Computed values

We ran HISS on Ti2RuNi2Al5 (P4/mmm) and found that its calculated energy band gap is 0.00 eV.
When Ag2CuSnTe4 (I-42m) is calculated with r2SCAN meta-GGA, the atomic volume is 30.9 Å3/atom.